First-principles data

Ba2Rh2Si5Ge in #38 / r2SCAN meta-GGA / calculated energy band gap: 0.00 eV